Crystal	Space group	System	Method	Remark	Highest zone-center phonon frequency [cm-1]
Sr2CuNi3P4	P-4m2, No. 115	-	PET-OMat-S (machine-learned potential)	without LO-TO splitting	322
C3H5N5	P21/c, No. 14	at 4 GPa	HSE06+D3(BJ)	without LO-TO splitting	3283
C2H8N4O3	P21/c, No. 14	at 1.5 GPa	rVV10	without LO-TO splitting	3406
ordered LiAl0.5Ga0.5SeTe	P1, No. 1	-	PET-OMAD-S (machine-learned potential)	without LO-TO splitting	444
NiCu4Al2	I4mm, No. 107	-	EAM (force field)	doubtful: it relaxed to a cell whose proportions differ from the given one's by over 8%; without LO-TO splitting	261
Sc2Pt3Pd3	Pmmm, No. 47	-	SevenNet-l3i5 (machine-learned potential)	without LO-TO splitting	260
FeNi5	P-62m	-	PET-OMat-S (machine-learned potential)	without LO-TO splitting	289
HfPoSe4	P2/m	-	rVV10	without LO-TO splitting	194
C20H14N2O8	P-1	at 8 GPa	SevenNet-l3i5+D3(BJ) (machine-learned potential)	without LO-TO splitting	3335
V8FeCoZn2	I4/mmm, No. 139	-	GGA-PBEsol	without LO-TO splitting	303
Cu2CrSiSe4	Pmn21, No. 31	-	MACE-MPA-0 (machine-learned potential)	without LO-TO splitting	366
CTe2	Cmce	at 3 GPa	rVV10	without LO-TO splitting	994